With r2SCAN on r2SCAN+rVV10 geometries, we obtain for a C atom (bonded to 3 H and N; one of 2 alike) of intact adsorbed HNMe2 on clean C54-TiSi2(001) (coverage 0.64 per nm²) (remark: the thin slab distorts; the surface is metastable, as it has a lower form) a Q_Bader of C (ground state) of 0.27 e, a Bader charge on C in the core-hole state, including the charge of the hole of -0.82 e, a Bader electron gain ΔN of the adsorbate in response to core ionization (overestimates the transferred charge) of 0.33 and a peak-to-peak variation of the initial-state carbon 1s shift among like atoms of 0.08 eV.